tetragonal Zr5Co4Ni in P4/mmm, (001) surface, slab: large by learned potential, on a structure that it relaxed and DFT didn't -> MLIP adsorption energy of S (MLIP-relaxed structure, no DFT relaxation) -3.87 eV
hexagonal VCrB4 in P6/mmm, (0001) surface, slab: large by learned potential, on a structure that it relaxed and DFT didn't -> MLIP adsorption energy of S (MLIP-relaxed structure, no DFT relaxation) -2.91 eV